DFT results

loss of one H atom from adsorbed CH3C(CH2)OH to the Ru(0001) surface, leaving CH3C(CH)OH* and H* by RPBE//rev-vdW-DF2 -> reaction barrier measured from the adsorbed reactant 0.28 eV, saddle-point energy with respect to the gaseous reactant 0.01 eV
rutile-structured TiO2, (110) film strained 25% of the way to the lattice of RhO2, space group Ima2 by r2SCAN+rVV10 (remark: not checked against measurements; its symmetry isn't settled) -> strain energy relative to the unstrained cell 5.4 meV per formula unit, average in-plane normal stress (positive in tension) 1.5 GPa, in-plane lattice-mismatch strain via basal parameter a (negative if compressive) -0.61 %, in-plane strain ε_∥ applied via c (> 0 for tension) 1.14 %
2H-WS2 [P63/mmc], interstitial N by r2SCAN+rVV10 (remark: the spin is unsure; a lower state may be missing) -> number of unpaired electrons (q = 0) 1, number of unpaired electrons (q = -1) 0.0, μ_N in the PAW sphere at defect charge state q = 0 0.04 μB
O interstitial in amorphous In-Ga-Zn-O (In:Ga:Zn = 4:2:3), at a site where it rests at charge 0 as a peroxide ion, with O bonded to Ga at 1.96 Å, Zn at 2.07 Å, and O bonded to Zn at 2.19 Å, In at 2.29 Å, In at 2.37 Å, Fermi level at the conduction band minimum, against ½O2 by HSE06 (relaxed in HSE06) (remark: a learned potential made the glass; not checked against measurements, and a related check on crystals missed; one site in one model) -> E_f (q = 0) 0.77 eV, E_f (q = -1) 0.78 eV, E_f (q = -2) -0.15 eV
the gas-phase dissociative electron attachment e⁻ + SnHBr3 → SnBr3 + H⁻ by PBE0-D3(BJ)//ωB97X-D3(BJ) (remark: not checked against measurements) -> 0 K thermochemical threshold energy 2.08 eV
gas-phase reaction Ga(iBu)Cl2 → GaCl2 + iBu by a collision-limit estimate on PBE0-D3(BJ) (remark: not checked against measurements) -> upper limit of log10 k∞ (k∞ in s⁻¹) at 200 °C -12.4, upper limit of log10 k∞ (k∞ in s⁻¹) at 300 °C -6.7, upper limit of log10 k∞ (k∞ in s⁻¹) at 400 °C -2.7
amorphous In-Ga-Zn-O (In:Ga:Zn = 1:3:2), O atom (bonded to 3 Ga; 2.59 Å from the defect) at an O vacancy holding two H (charge +2; as one H on metal and a hydroxyl; the missing O was bonded to 2 Ga and 1 Zn; nearest metals Ga at 1.9 Å, Ga at 2.0 Å, Zn at 2.9 Å, Ga at 3.3 Å and Ga at 3.3 Å) by r2SCAN (remark: not checked against measurements; a learned potential made the glass; without the cell's charged background, about 0.2 eV higher per unit of positive charge; with the core hole its sign may differ) -> ΔE_B(O 1s, initial state) with respect to the pristine-film O average 0.52 eV, change in the atom's initial-state O 1s binding energy on introducing the defect 0.54 eV
the reaction CH3OH* → CH3* + OH* on Si-terminated hexagonal MoSi2(10-11) by optB88-vdW//rev-vdW-DF2 (remark: the same calculation in rev-vdW-DF2 missed its lab check; a structure isn't fully relaxed) -> reaction barrier measured from the adsorbed reactant 0.84 eV, saddle-point energy with respect to the gaseous reactant 0.21 eV
Hf0.5Zr0.5O2, polar orthorhombic Pca21 structure, O sublattice 3.12% vacant with no charge compensation, (111) film at 0% biaxial strain, one quasi-random Hf16Zr16O62 cell by r2SCAN (remark: not checked against measurements) -> a-axis lattice constant 5.261 Å, b-axis lattice parameter 5.057 Å, unit-cell edge c 5.059 Å
BCl3(ads) → BCl2(ads) + Cl(ads) on Mo(321) at a B precoverage of 23.4 nm⁻², 1.11 nm² cell by harmonic transition-state theory on optB88-vdW//rev-vdW-DF2 (remark: the same calculation in rev-vdW-DF2 missed its lab check on clean surfaces' barriers; the surface itself rearranges; the layer rearranges into a lower form than its reference; an adsorbed state may be short-lived; the layer has a lower arrangement that the search missed; the saddle has no imaginary mode on a rigid slab; counts from the reactant's rearranged layer) -> log₁₀ of the forward rate constant k_f (s⁻¹) at 200 °C 12.4, log₁₀ of the forward rate constant k_f (s⁻¹) at 300 °C 12.5, log₁₀ of the forward rate constant k_f (s⁻¹) at 400 °C 12.5
bare RuAl(110), C atom (bonded to 3 H and N; one of 3 alike) of intact adsorbed NMe3, coverage 1.00 per nm² by r2SCAN ΔSCF on r2SCAN+rVV10 geometries (remark: not checked against measurements) -> core-level C 1s binding-energy shift (relative to C bonded to 3 H and N in gaseous NMe3, after adding the adsorbate-free surface's work function) -0.78 eV, initial-state part of the C 1s shift (relative to C bonded to 3 H and N in gaseous NMe3, after adding the adsorbate-free surface's work function) 1.41 eV, final-state (screening) part of the C 1s shift (relative to C bonded to 3 H and N in gaseous NMe3, after adding the adsorbate-free surface's work function) -2.19 eV
copper dialuminide [#140], freestanding 0.57 nm thick membrane with (110) surface orientation, made, 5 atomic layers, both faces Al-terminated and cut 1.35 Å above the next Al layer, with 4.9 O atoms/nm² adsorbed in an ordered layer on the top face by RPBE on rescaled r2SCAN geometries (remark: not checked against measurements) -> adsorption energy per O atom relative to ½ O2 (negative = bound, no ZPE) -3.81 eV
LaAlO3 (perovskite), (001) film at -2% biaxial strain, space group I4/mcm, pseudocubic axes a ≤ b by PBEsol on r2SCAN+rVV10 geometries (remark: this method missed its lab check) -> optical relative permittivity parallel to a 4.75, relative permittivity at optical frequencies for E ∥ b 4.75, ε_∞ (E ∥ c) 4.91
polar Pca2₁ ZrO2 containing Ga on 6.25% of cation sites together with compensating O-site vacancies on 1.56% of O sites, (001) film at 0% biaxial strain, one quasi-random Zr30Ga2O63 cell, single domain, axis 1 the long one and 3 along the polarization as counted from fluorite by PBEsol (remark: not checked against measurements) -> C44 66 GPa, C55 58 GPa, C66 94 GPa
a single Cu adatom at an A step (with a square microfacet), with Ge in every second site of its edge, of Cu(111) by PBEsol (remark: the added element's arrangement is assumed) -> total-energy difference, adatom at the base of the step minus adatom on the terrace -0.684 eV
amorphous Al2O3 with 7.2 OH per nm², C atom (bonded to 2 H, C and N; one of 2 alike) of intact adsorbed trimethyl(pyrrolidino)silane, coverage 0.90 per nm² by r2SCAN ΔSCF on r2SCAN+rVV10 geometries (remark: not checked against measurements; one small patch, and a learned potential made the glass; the surface is metastable, as it has a lower form; a bond of the surface opens) -> core-level C 1s binding-energy shift (relative to C bonded to 2 H, N and C in gaseous SiMe3(NC4H8)) 0.08 eV, initial-state part of the C 1s shift (relative to C bonded to 2 H, N and C in gaseous SiMe3(NC4H8)) 1.06 eV, final-state (screening) part of the C 1s shift (relative to C bonded to 2 H, N and C in gaseous SiMe3(NC4H8)) -0.98 eV
wurtzite GaN [P63mc], Co on Ga's site by HSE06 (remark: less sure for a partly filled d or f shell; a charge may not be stable; the host's gap may be too narrow; this method missed its lab check) -> (+1/0) defect level above the top of the valence band 0.10 eV, (+1/0) defect level below the bottom of the conduction band 3.11 eV
hydrolytic Si–N scission mediated by aqueous HF in a Si(NH2)2(OH)-NHSiH3 cluster representing silicon nitride, 3 further explicit waters, etchant at 1 mol/L, associative path by ωB97M-V/SMD//B3LYP-D4 (remark: this method missed its lab check) -> E_elec(RC) rel. to isolated reactants -69.7 kJ/mol, electronic energy change from the separated reactants to the first transition state (forming the Si-O bond) -52.4 kJ/mol, electronic energy of intermediate 1 (adduct) referenced to the infinitely separated reactants -79.2 kJ/mol, electronic energy of the second transition state (hydrogen transfer) with respect to the isolated reactants -70.2 kJ/mol, electronic energy of the second intermediate (adduct) relative to the isolated reactants -79.0 kJ/mol, E_rel of TS3 (2 H transfers, electronic energy, zero at isolated reactants) -59.4 kJ/mol
underdense amorphous InGaZnO4 of density 5.53 g/cm³, In atom (bonded to 6 O; 3.15 Å from the defect) at interstitial H (charge +1; as a hydroxyl; nearest metals Zn at 2.4 Å, Zn at 2.5 Å, Zn at 2.7 Å, In at 3.1 Å and Ga at 3.4 Å) by HSE06 on r2SCAN geometries (remark: such values missed their lab check, which had only other elements; a learned potential made the glass; includes a lasting rearrangement of the glass) -> QCC C_Q for In-115 159 MHz
gas-phase dissociative electron attachment e⁻ + AsH(NMe2) → As(NMe2) + H⁻ by B2GP-PLYP-D3(BJ)//ωB97X-D3(BJ) (remark: not checked against measurements; a ground state's spin is unsure) -> 0 K thermochemical threshold energy 2.33 eV
F dopant at the O site of amorphous Ga-Zn-O with cation ratio Ga:Zn = 2:1, at an O site originally bonded to Ga at 1.80 Å, Ga at 1.84 Å, Zn at 2.13 Å by HISS (remark: a learned potential made the glass; not checked against measurements; one site in one model) -> ΔE_rxn of O vacancy filling (½F2 reference, charge 0 → +1, E_F = E_C, negative when favored) -3.34 eV, ΔE_rxn of O vacancy filling (½F2 reference, charge +2 → +1, E_F = E_C, negative when favored) -5.00 eV
β-Si3N4(0001) with 6.0 NH2 and 6.0 NH per nm², band of the antisymmetric N-H stretch of hydrogen-bonded NH2 bonded to Si (the higher in wavenumber of 2 such; one mode per cell) at the reacting site after the step N-MoF5* + NH3 → N-MoF4(NH2)* + HF (earlier: MoF6 binds at N-H and loses F as HF; one surface proton had also moved), 1.5 nm² cell by r2SCAN+rVV10 (remark: such values missed their lab check in r2SCAN+rVV10; the product may have lower forms; rough for a hydrogen-bonded group) -> Morse-estimated fundamental ν_01 3496 1/cm
gaseous PI3, name: phosphorus triiodide by binary-encounter-Bethe (BEB) theory on Hartree-Fock orbitals with an ωB97M-V threshold (remark: not checked against measurements) -> maximum total EI cross section 18.8 Å², electron energy at the ionization cross section maximum 54 eV
an isolated pair of neutral Rb atoms, lowest electronic state found, relative to the separate atoms by scalar-relativistic MP2 (remark: not checked against measurements) -> interaction energy ΔE_int at 0.7 Å 693.0 eV, interaction energy ΔE_int at 0.8 Å 439.1 eV, interaction energy ΔE_int at 0.9 Å 293.5 eV, interaction energy ΔE_int at 1 Å 201.9 eV, interaction energy ΔE_int at 1.1 Å 141.2 eV, interaction energy ΔE_int at 1.2 Å 100.6 eV